CoInGa₂O₆ (#15) was studied in HSE06, where its calculated least direct gap equals 3.19 eV.
CaFeSnF₆ (#102) was studied in r²SCAN+U, where its mean electron mass equals 1.40 electron masses.
Within r2SCAN, LaPt₃Sb (#107) is found to have a permittivity at 633 nm (ε1) of 7.0 and a permittivity at 633 nm (ε2) of 14.
Sc₆IrAl₃ (#11) was studied in r2SCAN, where its elastic constant (C46) equals 14.1 GPa.